Within DFT-HSE06, a defect pair of a vanadium-for-silicon substitution and a hydrogen interstitial defect in 4H-silicon carbide (4H polytype, charge -2, spin 1, on the quasi-cubic site of Si, about Cs symmetry, nucleus: Si with 4 C at 1.82 to 1.91 Å, 3.08 Å from the atom with the most spin, mean of 2 alike) (remark: the isotropic part lacks core polarization) is found to have a ²⁹Si Fermi contact term of -14.4 MHz and an anisotropic HF interaction constant b for ²⁹Si (defined by A∥ = a + 2b) of -0.84 MHz.